Computed values

Within r2SCAN+U, orthorhombic As2 Co2 O5 in Pccn is found to have a volume of 12 Å³/atom.
hexagonal Al3 Hf2 Zr2 in P6/mmm was studied in r²SCAN, where its volume equals 19 Å³/atom.